Calculated properties

## low-density amorphous InGaZnO4 (4.75 g/cm³), O atom (bonded to 1 Ga and 2 Zn; to 1 In, 1 Ga and 2 Zn without the defect; 2.28 Å from the defect) at interstitial H (charge -1; as a hydroxyl; nearest metals Ga at 2.5 Å, Zn at 2.5 Å, Ga at 2.9 Å, Zn at 2.9 Å and Zn at 3.2 Å)
r2SCAN results
remark: not checked against measurements; a learned potential made the glass; metals trap two of the electrons, and in HSE06 such forms are almost never as stable as charge +1; includes a lasting rearrangement of the glass; without the cell's charged background, about 0.2 eV higher per unit of positive charge; with the core hole its sign may differ
initial-state O 1s core-level binding energy shift relative to the O average in the defect-free film: -0.01 eV
O 1s binding energy shift without final-state effects, relative to the same atom in the absence of the defect: -0.34 eV